Computed values

Within DFT (PBE), a sheet of tin monoxide (SnO) (uniaxial strain of +4.8% parallel to the shortest primitive vector) is found to have an E$_{vac}$ − E$_{VBM}$ of 5.32 eV.
An atomically thin sheet of ordered Mg₀.₅Cd₀.₅Cl₂ (+1% uniaxial strain in its plane, at right angles to a shortest lattice vector) was studied in PBE+D3(BJ), where its E$_{vac}$ − E$_{VBM}$ equals 7.96 eV.
Within DFT (PBE), a sheet of In$_{5}$GaTe$_{6}$ is found to have an E$_{vac}$ − E$_{VBM}$ of 5.43 eV.
A sheet of CdZnCl$_{4}$ (+1.2% equibiaxial in-plane strain) was studied in DFT (PBE), where its E$_{vac}$ − E$_{VBM}$ equals 7.93 eV.
Within rSCAN, a sheet of indium monosulfide (InS) (-1% equibiaxial in-plane strain) is found to have an E$_{vac}$ − E$_{VBM}$ of 6.02 eV.
Within r2SCAN meta-GGA, a sheet of MoWTe$_{4}$ is found to have an E$_{vac}$ − E$_{VBM}$ of 4.91 eV.
Within HSE06 hybrid DFT, a sheet of SnGeBi4Te8 (+1% uniaxial strain along a shortest lattice vector) is found to have an E$_{vac}$ − E$_{VBM}$ of 5.20 eV.
Within DFT (PBEsol), a sheet of ZrTi$_{2}$SnS$_{8}$ (+4% equibiaxial in-plane strain) is found to have an E$_{vac}$ − E$_{VBM}$ of 6.44 eV.
A sheet of AlIn$_{4}$GaTe$_{3}$Se$_{3}$ (+1.5% equibiaxial in-plane strain) was studied in rSCAN (remark: doubtful), where its E$_{vac}$ − E$_{VBM}$ equals 5.69 eV.
A sheet of GaAlTe$_{2}$ (+1.6% equibiaxial in-plane strain) was studied in r2SCAN meta-GGA (remark: doubtful), where its E$_{vac}$ − E$_{VBM}$ equals 5.70 eV.
Within DFT-LDA, a sheet of WSeTe (remark: doubtful) is found to have an E$_{vac}$ − E$_{VBM}$ of 5.56 eV.
A sheet of chromium(III) oxychloride (CrOCl) was studied in revPBE, where its E$_{vac}$ − E$_{VBM}$ equals 5.59 eV.